{"formula": "Zn2CuBaF8", "sg": "No. 2", "xc": "r2SCAN shifted to the HSE06 gap", "static refractive index n(0)": 1.46, "high-frequency dielectric constant ε∞": 2.13, "real part of the complex refractive index at 589 nm": 1.47, "birefringence Δn at long wavelengths": 0.047, "589 nm birefringence": 0.049, "Abbe no.": 89}
{"formula": "CoAgRbBr4", "sg": "No. 11", "xc": "r2SCAN+U+rVV10 shifted to the HSE06 gap", "static refractive index n(0)": 1.85, "high-frequency dielectric constant ε∞": 3.43, "real part of the complex refractive index at 589 nm": 1.90, "birefringence Δn at long wavelengths": 0.042, "589 nm birefringence": 0.046, "Abbe no.": 25}